| formula | system | theory | remark | result |
|---|---|---|---|---|
| gaseous WOCl3⁺ | singlet, cation of: trichlorooxotungsten | ωB97X-D3(BJ) | - | Hirshfeld charge on the W atom 0.84 e; Hirshfeld charge on the O atom -0.16 e; Hirshfeld charge on each Cl atom 0.11 e |
| cubic diamond (C) | Mn interstitial (Mn_i), N_defect = 1e20 cm^-3, charge state +1, free-carrier scattering omitted | r²SCAN + T-matrix and Boltzmann transport | this method missed its lab check on dopants that give free carriers; rough, as a distortion around the defect is nearly unstable | mean phonon-defect scattering rate (4 THz) 23 ns⁻¹; mean phonon-defect scattering rate (6 THz) 860 ns⁻¹; mean phonon-defect scattering rate (8 THz) 290 ns⁻¹; mean phonon-defect scattering rate (12 THz) 230 ns⁻¹; mean phonon-defect scattering rate (16 THz) 210 ns⁻¹; mean phonon-defect scattering rate (24 THz) 190 ns⁻¹ |
| baddeleyite-type HfO2 | N interstitial (N_i), charge +2, C1 symmetry, local vibrational mode: the highest of 2 | RPBE at r²SCAN's lattice | its lab check passed, but had no case like this | harmonic wavenumber 1058 cm-1 |
| fluorine impurity at the CSL Σ5 (310)[001] symmetric tilt boundary in fcc rhodium | one Rh atom replaced by solute per 0.91 nm² of GB, 1.5 Å from the boundary plane | r²SCAN | this method missed its lab check; the solute relaxes over 1 Å off that site | segregation energy from a substitutional site in bulk Rh (negative if bound) -1.24 eV |